Simulation summary

| compound | case | method | remark | distance from the removed atom's site to the nearest zirconium after ionic relaxation [Å] | distance from the removed atom's site to the nearest oxygen after ionic relaxation [Å] | distance from the removed atom's site to the nearest hafnium after ionic relaxation [Å] |
|---|---|---|---|---|---|---|
| FE Hf₀.₅Zr₀.₅O₂(111) (Pca2_1) between (111)-oriented platinum plates with no voltage across them | 6 cation planes thick, ordered alloy, fcc Pt strained to fit the film, abrupt single-domain model, polarization counted from cubic fluorite, polarized from bottom to top, with one O vacancy just above cation plane 5 from the bottom (by its place in the cubic fluorite), on a site that is fourfold in the bulk, one per 45 Å², neutral cell | r2SCAN+rVV10 | not checked against measurements; an electrode reconstructed | 2.24 | 2.00 | 2.22 |